Simulation summary

compound	symmetry	system	method	remark	result	experiment
Co8WTaTi2	P3m1	-	vdW-DF-C09	doubtful: it includes the strain energy of another functional's geometry	heat of formation -0.24 eV/atom	-
TaLaSr2As4	C2/m	-	DFT-PBE	-	shortest interatomic distance d_min 2.681 Å	-
matlockite-type BaFCl	P4/nmm	(100) surface, 8.9 Å film	HSE06@PBE	-	EA 1.06 eV	-
chalcopyrite magnesium silicon arsenide(110) surface	-	10.5-Å-thick slab	DFT-r2SCAN	-	avg. NN distance r_NN 2.387 Å; z_max − z_min of the slab's atomic positions 9.286 Å; shortest interatomic distance d_min 2.225 Å	-
Sn2Ge3S7Se3	-	sheet	HSE03	doubtful	EA 5.43 eV	-
MgTi	Pm-3m	-	PW91	-	calculated electronic band gap 0.00 eV	-
2H-zinc selenide(10-10) surface	-	10.3-Å-thick slab	HSE06@PBE	-	EA 3.57 eV	ZnSe (F-43m): electron affinity = 4.09 eV (approximate value)
Bi2TeI	R-3m	Pb at the Bi position (6-fold site), (0001) biaxial strain ε_∥ = -1.6% (ordered-cell indexing), 25% Pb	DFT (LDA)	-	calculated E_LUMO − E_HOMO 0.000 eV	-
AlGaCu2O4(11-20) surface	P-3m1	4.4-Å-thick slab	DFT-PBEsol	doubtful: it includes the strain energy of another functional's geometry	γ_surf 1.59 J/m²	-
La4BiSb	I4mm	Sn substituting for Sb, 1 in 5	DFT-PBE	-	cell length a 4.697 Å; length of lattice vector c 18.40 Å; ⟨d_NN⟩ (dopant site, 9-fold coordination) 3.403 Å; relative variation of the volume per atom 0.417 %	-
Ti2PBr(11-20) surface	P-6m2	6.7-Å-thick slab	DFT-PBE	-	avg. NN distance r_NN 2.445 Å; z_max − z_min of the slab's atomic positions 5.933 Å; shortest interatomic distance d_min 2.348 Å	-
Mo2S3Se	Cm	-	rev-vdW-DF2	-	volume per atom 18.5 Å³/atom	-
GaAlYLaO6	R3	Zn at the Al position, on 1 of 4 sublattice sites	DFT-PBE	doubtful: the moment doesn't fit the electron count, so bands are partly filled on this k-mesh	total magnetic moment per cell 0.852 Bohr magnetons; highest spin magnetic moment among all atomic sites 0.082 Bohr magnetons	-
NbTaS4	Cm	-	PBE+D3(BJ)	-	heat of formation -1.17 eV/atom	-
Bi3Se4	-	S substituting for Se (3-fold site) in a sheet, 1 in 16	DFT-PBE	doubtful	work function φ 4.50 eV	-
LiAlSe2	I-42d	-	DFT-r2SCAN	-	volume per atom 23.2 Å³/atom	-